CSiO4 (space group F-43m) by PBE+rVV10L (remark: without LO-TO splitting) => highest-frequency Γ mode without LO–TO splitting 1291 cm-1
SnSeTe, freestanding sheet, +3.6% biaxial strain in its plane by DFT (LDA) (remark: without LO-TO splitting) => highest-frequency Γ mode without LO–TO splitting 210 cm-1
Ti2Zr3Ge3 (space group P6_3/mcm) by PET-OMat-S (machine-learned potential) (remark: without LO-TO splitting) => highest-frequency Γ mode without LO–TO splitting 304 cm-1
AuSbS2 (space group P4mm), +2.4% uniaxial strain along [110] by revPBE+D3(BJ) (remark: without LO-TO splitting) => highest-frequency Γ mode without LO–TO splitting 323 cm-1
Ru3GaC (space group Pm-3m) by DFT-PBE (remark: without LO-TO splitting) => highest-frequency Γ mode without LO–TO splitting 529 cm-1
ordered Hf0.4Zr0.6S2, freestanding sheet, -2.4% biaxial strain in its plane by DFT-PBE (remark: without LO-TO splitting) => highest-frequency Γ mode without LO–TO splitting 346 cm-1
AlCo2Sb (space group Pmn2_1) by MACE-MPA-0 (machine-learned potential) (remark: without LO-TO splitting) => highest-frequency Γ mode without LO–TO splitting 291 cm-1
Zn2CuO3 (space group P6_3mc) by MACE-MPA-0 (machine-learned potential) (remark: without LO-TO splitting) => highest-frequency Γ mode without LO–TO splitting 469 cm-1